Calculated properties

According to DFT (r2SCAN), Tl2HSCl (P4mm) has a lowest optical-branch frequency at the BZ center (negative for an imaginary mode) of -179.8 cm^-1 and an ε∞ (isotropic average) of 5.406.
At the DFT (PBEsol) level, Sr2BaSb2 (P-3m1) shows a lowest optical-branch frequency at the BZ center (negative for an imaginary mode) of 71.52 cm^-1.
At the MACE-MPA-0+D3(BJ) (machine-learned potential) level, ZnCa4O5 (I4) (+5.4% shear strain between [001] and [110]) shows a lowest optical-branch frequency at the BZ center (negative for an imaginary mode) of 113.8 cm^-1.
At the r2SCAN+D3(BJ) level, TiHf2Se6 (R-3) (-3% biaxial strain in the (0001) plane) shows a lowest optical-branch frequency at the BZ center (negative for an imaginary mode) of 61.67 cm^-1.
At the PET-OMAD-S (machine-learned potential) level, YAu2Ge2 (I4/mmm) (on the lattice of YPd2Ge2) shows a lowest optical-branch frequency at the BZ center (negative for an imaginary mode) of -33.44 cm^-1.
At the DFT (r2SCAN) level, GaAl2B2N5 (Imm2) (at 2 GPa) shows a lowest optical-branch frequency at the BZ center (negative for an imaginary mode) of 184.4 cm^-1, a mean phonon thermal conductivity κph at a temperature of 300 K of 50.22 W/m-K and an average κL at 300 K (isotopically pure) of 52.30 W/m-K.
According to DFT (r2SCAN), Zn5Hg3S5Se3 (P3m1) has a lowest optical-branch frequency at the BZ center (negative for an imaginary mode) of 10.42 cm^-1.
At the DFT (r2SCAN) level, NaAgO2 (C2/c) shows a lowest optical-branch frequency at the BZ center (negative for an imaginary mode) of 112.7 cm^-1.
At the MACE-MPA-0 (machine-learned potential) level, GaZnPd4Sc2 (P4/mmm) shows a lowest optical-branch frequency at the BZ center (negative for an imaginary mode) of 37.11 cm^-1.
At the r2SCAN+D3(BJ)-ATM level, rhombohedral potassium metaniobate (+4.5% shear strain between [11-20] and [1-100]) shows a lowest optical-branch frequency at the BZ center (negative for an imaginary mode) of 127.7 cm^-1, an ε∞ (isotropic average) of 4.938 and a n∞ (orientational average) of 2.222. In the lab, unstrained KNbO3 (Amm2) shows an electronic permittivity of 4.5 (single crystal, at 1060 nm, square of refractive index at 1.06 um) and a refractive index of 2.21 (single crystal).
At the DFT (r2SCAN) level, Pd2Ta (Immm) (-0.75% biaxial strain in the (100) plane) shows a lowest optical-branch frequency at the BZ center (negative for an imaginary mode) of 120.7 cm^-1.
According to SOGGA, CoRuHf4 (I422) has a lowest optical-branch frequency at the BZ center (negative for an imaginary mode) of 70.93 cm^-1.